Simulation summary

Formula, Symmetry, System, Theory, Remark, Formation energy [eV]
Pt2Ni12Si7, No. 174, "neutral platinum vacancy (V_Pt) (site 1 of 2), 42-atom simulation cell, with respect to the elemental phases", DFT-r2SCAN, -, 1.00
ordered Ga0.125Al0.875N, No. 38, "neutral gallium vacancy (V_Ga), 64-atom simulation cell, with respect to the elemental phases", vdW-DF, doubtful: it includes the strain energy of another functional's geometry, 4.82
TiS3, -, "neutral Ti-on-S antisite (4-fold site) in a sheet, 32-atom cell, Ti-rich", DFT-HSE06, -, 0.83
Ti6C5O, C2/m, "neutral Ti vacancy (site 2 of 2), 36-atom cell, from the pure elements", DFT-PBEsol, -, 7.00